Simulation summary

When tetragonal Sn3O4F4 (No. 115) is calculated with r2SCAN, the electronic permittivity by r2SCAN is 3.16.

We ran r2SCAN+rVV10 on trigonal Hf4Lu2SrS12 (No. 162) (element: S) and found that its energy of a vacancy of S in a face is 4.51 eV.

When hexagonal SnNaN (No. 186) is calculated with r2SCAN+rVV10, the exfoliation energy is 111.5 meV/Å² and the exfoliation energy without the dispersion term is 92.9 meV/Å².

We ran r2SCAN on triclinic Ga3Y15TeS11(-231) (No. 1) (remark: on the first side of (−231), with the saddle 0.17 eV below the gas) and found that its barrier to splitting gaseous NH3 in r2SCAN is 0.00 eV.